crystal	symmetry	system	theory	remark	result
zinc-blende BP	F-43m	interstitial As, charge -1	PBEsol	from a small supercell, whose images affect the defect strongly	shortest As–B interatomic distance 1.95 Å; bond-stretching force constant k between As and its nearest B neighbor 14.7 eV/Å²; As–B distance to the 2nd nearest B atom 1.99 Å; bond-stretching force constant between arsenic and its 2nd closest boron atom 11.8 eV/Å²; shortest As–P interatomic distance 2.09 Å; bond-stretching force constant k between As and its nearest P neighbor 20.6 eV/Å²
cubic BAs	F4̄3m	-	PBEsol	-	interatomic separation r(As-B) for the 4 B atoms closest to As 2.07 Å; As–B stretching force constant for the 4 nearest B neighbors 8.4 eV/Å²